crystal; space group; functional; result
CrPd9Cu2; P4/mmm, no. 123; DFT-r2SCAN; "Cr-3d N(E_F) per eV per Cr atom 1.37; Pd-4d N(E_F) per eV per Pd atom 1.32; Cu-3d N(E_F) per eV per Cu atom 0.20"
Fe3Ni6Zn; P21/m, no. 11; DFT-r2SCAN; "Fe-3d N(E_F) per eV per Fe atom 0.60; Ni-3d N(E_F) per eV per Ni atom 0.50; Zn-3d N(E_F) per eV per Zn atom 0.013"
Cu5P; C2/m, no. 12; DFT-r2SCAN; "Cu-3d N(E_F) per eV per Cu atom 0.10; P-3p N(E_F) per eV per P atom 0.38"
Sc6MnAl2; P-62m, no. 189; DFT-r2SCAN; "Sc-3d N(E_F) per eV per Sc atom 1.03; Mn-3d N(E_F) per eV per Mn atom 0.62; Al-3p N(E_F) per eV per Al atom 0.32"
Ti2NiAl; P4/mmm, no. 123; DFT-r2SCAN; "Ti-3d N(E_F) per eV per Ti atom 0.78; Ni-3d N(E_F) per eV per Ni atom 0.51; Al-3p N(E_F) per eV per Al atom 0.12"
TiNbCo; Cmcm, no. 63; DFT-r2SCAN; "Ti-3d N(E_F) per eV per Ti atom 0.42; Nb-4d N(E_F) per eV per Nb atom 0.47; Co-3d N(E_F) per eV per Co atom 0.20"
Pu2Au3Al4Si2; Cmmm; DFT-r2SCAN; "Pu-6d N(E_F) per eV per Pu atom 0.46; Pu-5f N(E_F) per eV per Pu atom 2.36; Au-5d N(E_F) per eV per Au atom 0.065; Al-3p N(E_F) per eV per Al atom 0.28; Si-3p N(E_F) per eV per Si atom 0.17"
BaCdBi2; I4/mmm; r2SCAN+rVV10; "Ba-5d N(E_F) per eV per Ba atom 0.21; Cd-4d N(E_F) per eV per Cd atom 0.002; Bi-6s N(E_F) per eV per Bi atom 0.004; Bi-6p N(E_F) per eV per Bi atom 0.19"